DFT results

trigonal magnesium zinc oxide (MgZn₃O₄) in No. 156 (at 6 GPa) was studied in DFT-PBEsol, where its unit-cell edge length a equals 3.211 angstrom, its lattice constant c equals 20.43 angstrom, its theoretical density equals 5.178 g/cc, its average nearest-neighbor distance equals 1.947 angstrom, its shortest center-to-vertex distance in the Mg coordination polyhedron equals 1.933 angstrom and its d_max from Mg to its first coordination shell equals 1.955 angstrom.
Within DFT-PBEsol, monoclinic platinum zinc cobalt oxide (Pt₂ZnCoO₄) in No. 10 ((100) in-plane biaxial strain of -1%) is found to have a density of states within about 0.2 eV of the Fermi energy of 0.590 states/eV per atom, an elastic strain energy of 2.949 meV/atom and a mean in-plane stress (negative in compression) of -4.325 GPa.